1. sulvanite-type Cu3TaTe4: r2SCAN+rVV10 K0 38 GPa
2. potassium copper sulfide KCuS (Pnma, #62): r2SCAN+rVV10 K0 20 GPa
3. silver sulfide AgS2 (Pa-3, #205): r2SCAN meta-GGA K0 65 GPa
4. lithium calcium antimonide LiCaSb (Pnma, #62): r2SCAN meta-GGA K0 38 GPa
5. indium aluminum phosphide InAl2P3 (Cc, #9): r2SCAN+rVV10 K0 84 GPa
6. magnesium chromium boride MgCrB4 (Pbam, #55): DFT (PBEsol) K0 194 GPa
7. thorium ruthenium boride ThRu3B2 (P6/mmm, #191): r2SCAN meta-GGA K0 243 GPa
8. BaRuO4 (P21/c): r2SCAN meta-GGA K0 49 GPa